{"compound": "a bilayer of α-In2Se3-type Al2Te3 (fourfold side down) in AbBcA AbBcA stacking", "system": "sites lettered from the bottom, anions in capitals", "method": "optB86b-vdW", "remark": "not checked against measurements; rough, as the gap is nearly or fully closed; sensitive to the choice of valence shells", "energy relative to AbBcA BcCaB stacking [meV per unit cell]": 99.33, "interlayer spacing between the facing atomic planes [Å]": 4.187}